First-principles data

β-gallium oxide, Re_{Ga}, Ga sublattice position coordinated by 6 O atoms, mean separation 2.00 Å, total spin magnetization 0 μB (charge state +4), 1 μB (charge state +3), metastable state of the +4 defect / HISS (remark: this method missed its lab check) / transition level above valence band (+4/+3): 0.74 eV / transition level below conduction band (+4/+3): 4.65 eV
monoclinic hafnium oxide, V_{O}-Ca_{Hf} associate, ground-state configuration in each charge state / r2SCAN meta-GGA (remark: its two charges lie on unlike sites or axes; not checked against measurements) / transition level above valence band (-1/-2): 4.19 eV / pressure coefficient of the transition level's height above the valence band (-1/-2): 4 meV/GPa / pressure coefficient of the transition level's depth below the conduction band (-1/-2): 2 meV/GPa
MgZnO2 [Pmc21], interstitial B, an ordered alloy / r²SCAN with HSE06 band edges + a hydrogenic model with r²SCAN's band mass (remark: a lower state may be missing; the host's gap may be too narrow) / transition level above valence band (+1/0): 3.78 eV / transition level below conduction band (+1/0): 0.08 eV
alpha-quartz germanium dioxide [P3121], Pt_{Ge} / r²SCAN with HSE06 band edges (remark: spin-orbit coupling matters here, and is left out; less sure for a partly filled d or f shell; the host's gap may be too narrow) / transition level above valence band (-1/-2): 4.95 eV / transition level below conduction band (-1/-2): 0.54 eV
rhombohedral barium titanate [R3m], Ir_{Ti} / HSE06 hybrid DFT (remark: spin-orbit coupling matters here, and is left out; less sure for a partly filled d or f shell; a charge may not be stable; the host's gap is unsure) / transition level above valence band (+4/+3): 0.16 eV / transition level below conduction band (+4/+3): 3.99 eV / transition level above valence band (+1/0): 1.86 eV / transition level below conduction band (+1/0): 2.29 eV / transition level above valence band (0/-1): 1.98 eV / transition level below conduction band (0/-1): 2.17 eV
monoclinic ZrO2 [P21/c], Cd on Zr's site, net spin 0 μB at charge 0 and 1 μB at charge -1 / HISS (remark: one charge is never the lowest (negative U); this method missed its lab check) / transition level above valence band (0/-1): 2.21 eV / transition level below conduction band (0/-1): 3.93 eV
InAlP2 [P-4m2], Ta_{Al} / HSE06 hybrid DFT (remark: spin-orbit coupling matters here, and is left out; less sure for a partly filled d or f shell; a charge may not be stable) / transition level above valence band (0/-1): 2.19 eV / transition level below conduction band (0/-1): 0.07 eV
InAl3As4 [P-43m], Rh_{In}, ordered phase of the alloy / G₀W₀@r²SCAN + r²SCAN relaxation energies (remark: less sure for a partly filled d or f shell; a charge may not be stable; not converged with the cell's size; not checked against measurements) / transition level above valence band (+2/+1): 0.23 eV
As substituting for Se in free-standing monolayer 1T-SnSe2 / r²SCAN+rVV10 + spin-orbit coupling (remark: the same atoms are lower as another defect; one charge is never the lowest in HSE06 (negative U); such values missed their lab check) / transition level above valence band (+1/0): 0.62 eV / transition level below conduction band (+1/0): 0.46 eV / transition level relative to the vacuum level (+1/0): -5.68 eV
an extra Au atom in amorphous Si2N2O, mean over cells' lowest sites / r2SCAN meta-GGA (remark: not checked against measurements; a learned potential made the glass) / transition level above valence band (+1/-1): 1.33 eV
4H-silicon carbide, V_{Si}-P_{Si} associate, ground-state configuration in each charge state / HSE06 hybrid DFT (remark: the spin is unsure; its two charges lie on unlike sites or axes; not checked against measurements) / transition level above valence band (0/-1): 1.80 eV / pressure coefficient of the transition level's height above the valence band (0/-1): 5 meV/GPa / pressure coefficient of the transition level's depth below the conduction band (0/-1): -2 meV/GPa
rocksalt lead selenide, Cr_{i} / r²SCAN+rVV10 with HSE06 band edges (remark: a lower state may be missing; spin-orbit coupling matters here, and is left out; less sure for a partly filled d or f shell; a charge may not be stable; this method missed its lab check) / transition level above valence band (+2/+1): 0.19 eV / transition level below conduction band (+2/+1): 0.53 eV
wurtzite gallium nitride, H_{i}-F_{i} associate, spin state with total moment 1 μB for defect charge +1 and 0 μB for defect charge 0, metastable form of the defect at charge 0 / HISS (remark: the same atoms are lower as another defect; this method missed its lab check) / transition level above valence band (+1/0): 0.74 eV / transition level below conduction band (+1/0): 3.32 eV
HZO (HfZrO4) [Pc], Y_{Zr}-Mg_{Hf} associate, ordered alloy, lowest-energy configuration for each charge state / HSE06 hybrid DFT (remark: the pair may not be bound; its two charges lie on unlike sites or axes; not checked against measurements) / transition level above valence band (-1/-3): 1.35 eV / pressure coefficient of the transition level's height above the valence band (-1/-3): 7 meV/GPa / pressure coefficient of the transition level's depth below the conduction band (-1/-3): 4 meV/GPa
2H-molybdenum diselenide [P63/mmc], C_{i} / r²SCAN+rVV10 with HSE06 band edges (remark: not converged with the cell's size; a lower state may be missing; a charge may not be stable) / transition level above valence band (+1/0): 0.07 eV / transition level below conduction band (+1/0): 1.32 eV
single-atom Cl adsorbate on free-standing puckered GeSe monolayer / rev-vdW-DF2 (remark: such values missed their lab check) / transition level above valence band (+1/-1): 0.00 eV / transition level below conduction band (+1/-1): 1.19 eV / transition level relative to the vacuum level (+1/-1): -4.71 eV
wurtzite AlN [P63mc], B on Al's site / HSE06 hybrid DFT (remark: the host's gap may be too narrow) / transition level above valence band (+1/0): 0.54 eV / transition level below conduction band (+1/0): 5.06 eV
antiferrodistortive strontium titanate, Au_{Ti}, spin magnetic moments of 1 and 0 μB in charge states -2 and -3, respectively / HSE06 hybrid DFT (remark: one charge is never the lowest (negative U); depends on the cell's size; may include a distortion of the host itself) / transition level above valence band (-2/-3): 2.28 eV / transition level below conduction band (-2/-3): 1.08 eV
rutile SnO2 [P42/mnm], Sc on Sn's site, in its lowest form at each charge / DD-r²SCAN (remark: not checked against measurements) / transition level above valence band (0/-1): 1.21 eV / pressure coefficient of the transition level's height above the valence band (0/-1): -5 meV/GPa / pressure coefficient of the transition level's depth below the conduction band (0/-1): 59 meV/GPa
Ge4Se3S [P-1], W_{i}, ordered phase of the alloy / G₀W₀@r²SCAN + r²SCAN+rVV10 relaxation energies (remark: a lower state may be missing; spin-orbit coupling matters here, and is left out; less sure for a partly filled d or f shell; a charge may not be stable; not converged with the cell's size; not checked against measurements) / transition level above valence band (+1/0): 0.71 eV / transition level above valence band (-2/-3): 1.54 eV / transition level above valence band (-3/-4): 1.59 eV
trigonal yttrium oxyfluoride, Ag_{i} / HSE06 hybrid DFT (remark: a lower state may be missing; less sure for a partly filled d or f shell; the host's gap may be too narrow; this method missed its lab check) / transition level above valence band (+1/-1): 5.49 eV / transition level below conduction band (+1/-1): 1.14 eV
rhombohedral LaAlO3 [R-3c], interstitial P / G₀W₀@r²SCAN + r²SCAN relaxation energies (remark: a lower state may be missing; r2SCAN misplaces the host's 4f levels; the host's gap may be too narrow; not converged with the cell's size; not checked against measurements) / transition level above valence band (+3/+1): 3.31 eV
diamond cubic Si [Fd-3m], Al on Si's site next to Au on Si's site, in its lowest form at each charge / DD-r²SCAN (remark: the spin is unsure) / transition level above valence band (0/-1): 0.59 eV / pressure coefficient of the transition level's height above the valence band (0/-1): -4 meV/GPa / pressure coefficient of the transition level's depth below the conduction band (0/-1): -13 meV/GPa
B-niobium pentoxide, As_{Nb} / HSE06 hybrid DFT (remark: the carriers may be the host's own; a charge may not be stable; the host's gap is unsure) / transition level above valence band (+4/+2): 1.02 eV / transition level below conduction band (+4/+2): 3.06 eV / transition level above valence band (+2/0): 1.29 eV / transition level below conduction band (+2/0): 2.79 eV
zincblende gallium arsenide [F-43m], W_{Ga}, spin magnetic moments of 2 and 1 μB in charge states +1 and 0, respectively / DD-r²SCAN (remark: the spin is unsure) / transition level above valence band (+1/0): 0.97 eV / transition level below conduction band (+1/0): 0.38 eV
BN [F-43m], Ti on B's site, net spin 1 μB at charge 0 and 2 μB at charge -1 / r2SCAN meta-GGA (remark: this method missed its lab check) / transition level above valence band (0/-1): 4.83 eV / transition level below conduction band (0/-1): 0.17 eV
Ga7AlAs8 [F-43m], W_{i}, ordered phase of the alloy / HSE06 hybrid DFT (remark: a lower state may be missing; spin-orbit coupling matters here, and is left out; less sure for a partly filled d or f shell; this method missed its lab check) / transition level above valence band (+2/+1): 0.44 eV / transition level below conduction band (+2/+1): 1.04 eV / transition level above valence band (+1/0): 0.91 eV / transition level below conduction band (+1/0): 0.57 eV
ScAl7N8 [Cm], Au_{i}, ordered phase of the alloy / HSE06 hybrid DFT (remark: a lower state may be missing; spin-orbit coupling matters here, and is left out; less sure for a partly filled d or f shell; a charge may not be stable; the host's gap may be too narrow; this method missed its lab check) / transition level above valence band (-1/-2): 5.06 eV / transition level below conduction band (-1/-2): 0.29 eV / transition level above valence band (-2/-3): 5.34 eV / transition level below conduction band (-2/-3): 0.00 eV
α-alumina [R-3c], Ag_{i}, spin magnetic moments of 1 and 0 μB in charge states +2 and +1, respectively / DD-r²SCAN (remark: the same atoms are lower as another defect) / transition level above valence band (+2/+1): 2.88 eV / transition level below conduction band (+2/+1): 7.27 eV
alpha-quartz silica, Na_{i}-Sn_{Si} associate, ground-state configuration in each charge state / DD-r²SCAN (remark: not checked against measurements) / transition level above valence band (+1/0): 6.69 eV
rutile titanium dioxide, Co_{Ti}, spin magnetic moments of 4 and 3 μB in charge states -1 and -2, respectively / r2SCAN meta-GGA (remark: the spin is unsure; a lower electronic state was found; depends on the cell's size; this method missed its lab check) / transition level above valence band (-1/-2): 0.88 eV / transition level below conduction band (-1/-2): 1.34 eV
β-silicon nitride, Ti_{Si}-C_{Si} associate, spin state with total moment 1 μB for defect charge -1 and 0 μB for defect charge -2, metastable form of the defect at charge -2 / HSE06 hybrid DFT (remark: it has rearranged away from the named sites) / transition level above valence band (-1/-2): 4.43 eV / transition level below conduction band (-1/-2): 1.33 eV